amorphous HfO2 with 6.7×10¹⁴ OH/cm², reaction SiMe(NMe2)3 → SiMe(NMe2)2* + NMe2* (SiMe(NMe2)3 = tris(dimethylamino)(methyl)silane), 1.19 nm² surface unit cell | rev-vdW-DF2//r2SCAN+rVV10 (remark: not checked against measurements; one patch of a glass that a learned potential made; other bonds change too) | reaction energy before product desorption, relative to the separated reactants: -0.65 eV
substitutional Si on Al sites at the RuAl(110)/TiN(111) interface (N-terminated TiN), on the most open Al position, 1 solute per 1.64 nm², 13:21 surface-cell ratio, 11.3° in-plane rotation, TiN under 1.7% and -1.2% strain | r2SCAN (remark: not checked against measurements; an idealized interface, with no sites tried inside the TiN) | solute segregation energy, referenced to a substitutional site in bulk RuAl (negative values favour segregation): 0.22 eV
wurtzite BeO, Ge incorporated on the Be sublattice, defect charge +2, conc. 1E20 cm-3, w/o free-carrier scattering, directional avg. | r2SCAN + T-matrix and Boltzmann transport (remark: this method missed its lab check on dopants that give free carriers; the defect's scattering is probably a little low) | κph at room temperature for a 20 nm phonon-boundary scattering length: 41.3 W m-1 K-1 | κph at room temperature for a 100 nm phonon-boundary scattering length: 82.5 W m-1 K-1 | κph at room temperature for a 1000 nm phonon-boundary scattering length: 121 W m-1 K-1
pristine (0001) face of the α polymorph of Al2O3, ordered monolayer of the thiol C6H6S (R-SH → RS* + H*, R = phenyl, H* on a surface anion), areal density 5.11 nm⁻², 2-molecule supercell | BEEF-vdW on rev-vdW-DF2 geometries (remark: not checked against measurements) | reaction energy per molecule relative to the uncoated surface and gas-phase molecules (negative = favorable): -1.12 eV
amorphous In-Zn-O with In:Zn = 1:1, In atom (with a share of the trapped electrons; neighbours O at 2.13, 2.20, 2.25 and 2.26 Å; nearest metal In at 2.97 Å; 1.69 Å from the defect) at an O vacancy (charge 0; the missing O was bonded to 2 In and 1 Zn; nearest metals In at 1.7 Å, Zn at 1.7 Å, In at 1.8 Å, Zn at 3.4 Å and Zn at 3.5 Å) | LAK on r2SCAN geometries (remark: such values missed their lab check, which had only other elements; a learned potential made the glass) | C_Q(¹¹⁵In): -198 MHz | η (EFG): 0.34
reaction SnCl3(NSi2H6)(g) + e⁻ → SnCl2(NSi2H6)⁺(g) + Cl(g) + 2e⁻ | r2SCAN-D4//ωB97X-D3(BJ) (remark: not checked against measurements) | thermodynamic energy threshold E_thr at 0 K: 11.54 eV
diffusion of the Co vacancy along the coincidence interface of Si-terminated CoSi2(111) with two sheets of graphene, matched at 3:7 surface cells, rotated by 10.9°, graphene strained by 0.1% and 0.1% | RPBE+D4 (remark: the same calculation in r2SCAN missed its lab check; an idealized interface; its dispersion energy is unsure; the saddle's electronic state is unsure) | migration energy along [-101]: 1.67 eV | migration energy along [1-21]: 1.67 eV | lowest-direction migration energy relative to bulk: -1.13 eV | migration barrier in the easiest direction minus the bulk's, plus the segregation energy: -1.45 eV
wurtzite AlN with Mg on 25% of the cation sites and V on 12.5% of the cation sites, stress-free, one quasi-random Al30Mg12V6N48 cell, single domain | r2SCAN+rVV10 (remark: not checked against measurements; the gap is narrow, which makes responses unsure) | elastic stiffness coefficient c11 (Voigt notation): 317 GPa | elastic stiffness coefficient c12 (Voigt notation): 129 GPa | elastic stiffness coefficient c13 (Voigt notation): 112 GPa | elastic stiffness coefficient c33 (Voigt notation): 250 GPa | elastic stiffness coefficient c44 (Voigt notation): 94 GPa
gas-phase elimination of an atomic fluorine anion from OsO3F⁻ to leave OsO3 | ωB97M-V//ωB97X-D3(BJ) (remark: not checked against measurements) | dissociation energy at 0 K: 2.49 eV
the gas-phase dissociative electron attachment e⁻ + MoFCl → MoF + Cl⁻ | r2SCAN-D4//ωB97X-D3(BJ) (remark: not checked against measurements) | thermodynamic energy threshold E_thr at 0 K: 0.50 eV
twofold-coordinated N with a dangling bond (bonded to two Si) near Si3N4/Al0.25Ga0.75N interfaces on polar Al0.25Ga0.75N faces, 2.7 Å into the amorphous Si3N4 from interface 1, the metal face, (0001), of Al0.25Ga0.75N against Si3N4, total charge 0, reaction: N-H → bare N + H on a nearby anion | r2SCAN (remark: one path at one site in one model; not checked against measurements) | forward barrier height: 0.98 eV | reverse reaction barrier: 0.23 eV | ΔE_rxn: 0.75 eV
O vacancy in a stack of amorphous HfO2 and amorphous SiO2 between TiN(001) electrodes with 1.7 more O per nm², 2.0 Å off the electrode's outermost plane at interface 2 (with a-SiO2), site: 1 Si + 1 Ti, 8.6×10¹³ per cm² | HSE06 (remark: one site in one model; only its sign was checked against measurements) | electron Schottky barrier shift (positive if the effective work function rises): 0.20 eV
bare Ir(111), reaction Cl* + H* → HCl (ligand's removal by adsorbed hydrogen; following HCl → Cl* + H*), 1.02 nm² cell | r2SCAN+rVV10 (remark: not checked against measurements) | Ea: 1.25 eV | reverse barrier height with respect to the products in their adsorbed state: 0.04 eV | energetic span δE, max(Ej − Ei) with state j after state i, desorption included: 1.55 eV
gaseous Pb(OH)4⁻, doublet, anion of: tetrahydroxolead | ωB97X-D3(BJ) | q_Hirshfeld(Pb): 0.45 e | lowest Hirshfeld charge on a single hydroxo ligand: -0.37 e | highest net Hirshfeld charge of any hydroxido ligand: -0.35 e | spin population (Hirshfeld) of the lead atom: 0.37 | min. Hirshfeld spin pop. per OH ligand: 0.06 | maximum Hirshfeld spin population on a single hydroxo ligand: 0.26
cyclo-CH(CH2CH3)CH2CH2CH2CH2 adsorbed on the Co/Si-terminated CoSi2(110) surface | rev-vdW-DF2 (remark: this method missed its lab check) | E_ads (negative if bound): -0.69 eV | formation energy referenced to gas-phase CH4 and H2: 3.95 eV
gas-phase ion-pair formation e⁻ + SiCl2(OMe2) → SiCl2⁻ + Me2O⁺ + e⁻ | B2GP-PLYP-D3(BJ)//ωB97X-D3(BJ) (remark: not checked against measurements) | thermodynamic energy threshold E_thr at 0 K: 9.34 eV
*NiCl2 → *NiCl + *Cl on the Al/Ni-terminated NiAl(110) facet | rev-vdW-DF2 (remark: this method puts whole depositions too far uphill) | reaction energy at infinite separation of the adsorbed species: 0.14 eV
gaseous CuCp(C2H4), name: (cyclopentadienyl)(ethylene)copper | ωB97X-D3(BJ) | q_Hirshfeld(Cu): 0.43 e | charge on the Cp moiety from Hirshfeld population analysis: -0.39 e | q_Hirshfeld(C2H4): -0.04 e
gas-phase dissociation InH(OMe)2 → InH(OMe) + OCH3 | r2SCAN-D4//ωB97X-D3(BJ) (remark: not checked against measurements) | bond cleavage energy at 0 K: 2.85 eV
rock-salt TaC, Zr incorporated on the Ta sublattice | PBEsol (remark: not checked against measurements) | formation energy relative to the unstrained crystal at -1.5% hydrostatic volume strain: 94 meV | formation energy relative to the unstrained crystal at +1.5% hydrostatic volume strain: -93 meV | strain-induced change in formation energy, (001) biaxial strain of -2%: 211 meV | strain-induced change in formation energy, (001) biaxial strain of +2%: -204 meV | change in defect formation energy at -1% strain under uniaxial stress along [100]: 45 meV | change in defect formation energy at +1% strain under uniaxial stress along [100]: -46 meV
CH2CH2CH2CHCHCH ring adsorbed on Rh(111) | rev-vdW-DF2 | minimum adsorbate–surface C–Rh distance: 2.13 Å | minimum adsorbate–surface H–Rh distance: 2.01 Å | longest carbon-carbon bond length in the adsorbate: 1.52 Å
amorphous In-Ga-Zn oxide (In:Ga:Zn = 2:2:1), H atom (of a hydroxyl; nearest O at 1.010 and 1.49 Å; its O has Ga at 1.82 Å (which has 4 O), In at 2.13 Å (6 O)) at interstitial H (charge +1; as a hydroxyl; nearest metals Ga at 2.3 Å, Ga at 2.3 Å, Zn at 2.4 Å, Zn at 2.5 Å and In at 2.6 Å) | HSE06 on r2SCAN geometries (remark: such values missed their lab check, which had only other elements; a learned potential made the glass; includes a lasting rearrangement of the glass) | C_Q (e²qQ/h) of ²H: 0.159 MHz | η (EFG): 0.15
third transition state in the aqueous cleavage of the Si-Si bond of Si(SiH3)2(OH)-SiH3 (a cluster model of silicon) by HF2⁻, 3 further explicit waters, etchant at 1 mol/L, associative path; at this point: 2 H transfers | ωB97M-V/SMD//B3LYP-D4 | IAO net charge q(Si) of the central atom: 1.10 e | IAO partial charge of the leaving silicon atom: -0.16 e
CH2CO* + O* → CHCO* + OH* on Ru(10-15) | r2SCAN+rVV10//rev-vdW-DF2 (remark: the same calculation in rev-vdW-DF2 missed its lab check; a lower path, on which other bonds change too, may exist) | energy barrier measured from the isolated adsorbed reactants: 1.83 eV
InGaZnO4 (amorphous, low density, 4.75 g/cm³), In atom (bonded to 5 O; 2.55 Å from the defect) at interstitial H (charge -1; as a hydroxyl; nearest metals Ga at 2.3 Å, In at 2.6 Å, Zn at 3.0 Å, Ga at 3.1 Å and In at 3.1 Å) | LAK on r2SCAN geometries (remark: such values missed their lab check, which had only other elements; a learned potential made the glass; metals trap two of the electrons, and in HSE06 such forms are almost never as stable as charge +1) | C_Q(¹¹⁵In): -209 MHz
gaseous GeMe2(vinyl), name: dimethyl(vinyl)germanium | ωB97X-D3(BJ) | shortest distance from the central germanium atom to a ligand carbon atom: 1.936 Å | max. central atom-ligand distance d(Ge-C): 1.960 Å | smallest carbon–germanium–carbon angle: 110 degrees | largest carbon–germanium–carbon bond angle: 111 degrees
gas-phase dissociation ScH(OMe)2⁻ → Sc(OMe)2⁻ + H | ωB97M-V//ωB97X-D3(BJ) (remark: not checked against measurements) | dissociation energy at 0 K: 2.75 eV
bixbyite In2O3 in Ia-3, Cr on In's site, charge +1, spin 1, on the In site with 6 O at a mean 2.19 Å, about C2 symmetry, nucleus: In with 6 O at 2.12 to 2.32 Å, 3.37 Å from the atom with the most spin, mean of 2 alike | HSE06 (remark: the isotropic part lacks core polarization) | ¹¹⁵In isotropic hyperfine constant: 31.3 MHz | axial component of the ¹¹⁵In hyperfine tensor, (A∥ − a_iso)/2: 1.10 MHz
*SiI2N(C(CH3)(NCH3))(CH3) dissociation to *SiIN(C(CH3)(NCH3))(CH3) + *I on the Si termination of RhSi(011) (MnP-type cell with b < a < c) | rev-vdW-DF2 (remark: the saddle has no imaginary mode on a rigid slab) | Si–I distance in the transition state, breaking bond: 3.09 Å | net Bader charge of the adsorbate at the transition state: -0.20 e | change in forward activation energy on including zero-point energy: 0.00 eV
gas-phase reaction HF + Si(OCH3)(OSiH3)3 → Si(OH)(OSiH3)3 + CH3F, second reactant: a molecular model of a methoxy group; surface modeled: silica | CCSD(T)//ωB97X-D3(BJ) (remark: not checked against measurements) | H(products) − H(reactants) at 298 K: 2.4 kJ mol⁻¹
near-interface Si dangling bond backed by three C, Al2O3 on 4H-SiC(0001), 0.8 Å into the 4H-SiC from interface 1, the Si face, (0001), of 4H-SiC against Al2O3, total charge 0, reaction: Si• + HF → Si-F + H | LC-ωPBE (remark: one path at one site in one model; not checked against measurements) | initial-state energy relative to the isolated neutral dangling bond and gas-phase HF: -0.27 eV | final-state energy relative to the isolated neutral dangling bond and gas-phase HF: -0.13 eV | energy of the separated products relative to the separated reactants: -0.76 eV
aqueous cleavage of the Si-O bond of Si(OH)2-O in the ring Si(OH)2O(Si(OH)2O)3 (a cluster model of SiO2) by OH⁻, microsolvated by 3 extra waters, 1 mol/L etchant, associative route | LC-ωPBE-D3(BJ)/SMD//B3LYP-D4 (remark: this method missed its lab check; the change with temperature is unreliable) | common logarithm of the transition-state theory (TST) rate per bond per second in 1 molar etchant at 80 °C: 4.3